Task: estimate the r2SCAN + spin-orbit coupling result for electrons in the conduction band of La3AlS6 [Cmc21].
Answer: thermopower at 600 K for a doping level of 1e+18 cm⁻³ -636 μV/K, thermopower at 600 K for a doping level of 1e+19 cm⁻³ -438 μV/K, thermopower at 600 K for a doping level of 1e+20 cm⁻³ -244 μV/K and thermopower at 600 K for a doping level of 1e+21 cm⁻³ -73 μV/K